Simulation summary

HSE run on Sr3Sc2O7 (I4/mmm) finished: theoretical band gap = 0.00 eV
HSE run on ScGaN2 (P2/m), -1.2% biaxial strain in the (100) plane finished: theoretical band gap = 2.53 eV
HISS run on orthorhombic-I ZrO2 (Pbca) finished: theoretical band gap = 6.26 eV; vs experiment: ZrO2 (phase not stated): band gap = 5.8 eV (gate oxide)
HSE run on BaSrNb2O6 (No. 225), at 5 GPa finished: theoretical band gap = 0.00 eV
B3LYP run on cubic perovskite cesium germanium bromide finished: theoretical band gap = 2.00 eV
HSE06+D3 run on InSiS3 (No. 162), -1% biaxial strain in the (0001) plane finished: theoretical band gap = 2.47 eV
HSE run on BaPdCdGa (No. 160), +1% uniaxial strain along [0001] finished: theoretical band gap = 0.00 eV
HISS run on LaYPd2 (No. 6) finished: theoretical band gap = 0.00 eV
HSE run on Ta2CrIr (No. 123), at 16 GPa finished: theoretical band gap = 0.00 eV
DFT-LDA run on VNiC (No. 189), on the lattice of TiNiC finished: theoretical band gap = 0.00 eV
HSE run on CsNdS2 (No. 194), +3% biaxial strain in the (0001) plane, other dimensions held finished: theoretical band gap = 3.20 eV
HSE run on MgBe4SSe4 (No. 119) finished: theoretical band gap = 3.45 eV
PBEsol0 run on Cs2TeO4 (I4/mmm) finished: theoretical band gap = 3.42 eV
HSE run on BeZn2CdTe4 (No. 6) finished: theoretical band gap = 2.29 eV
B1WC run on AuGeP (No. 160) finished: theoretical band gap = 1.33 eV
HSEsol run on ordered PbS0.25Se0.75 (No. 123) finished: theoretical band gap = 0.66 eV
PBE0-1/3 run on CdZn2SSe2 (No. 44) finished: theoretical band gap = 3.46 eV
GGA-PBEsol run on YFe2GeSi (No. 107) finished: theoretical band gap = 0.00 eV
HSE run on BaAgZn2 (No. 225) finished: theoretical band gap = 0.00 eV
HSE run on Mg2ZnCd3Se6 (No. 1) finished: theoretical band gap = 2.42 eV
HSE run on Pb3Si4 (No. 166) finished: theoretical band gap = 0.00 eV
HSE06+D3(BJ) run on Tl2Ga2Se3Te (No. 160), +2.4% biaxial strain in the (0001) plane finished: theoretical band gap = 0.28 eV
HSE run on AlGaSbBi (No. 24) finished: theoretical band gap = 0.42 eV
HSE run on SiPtO4 (No. 109) finished: theoretical band gap = 3.13 eV